amorphous InGaZnO4 (cooled at 3 K/ps), O atom (bonded to 2 In, 1 Ga and 1 Zn; 3.67 Å from the defect) at an O vacancy holding one H (charge -1; as H on metal; the missing O was bonded to 2 In and 1 Zn; nearest metals In at 1.8 Å, In at 1.8 Å, Zn at 2.0 Å, Ga at 3.0 Å and Ga at 3.4 Å)
functional: LAK on r2SCAN geometries
remark: such values missed their lab check; a learned potential made the glass; metals trap two of the electrons, and in HSE06 such forms are almost never as stable as charge +1
NQCC C_Q for ¹⁷O: 2.77 MHz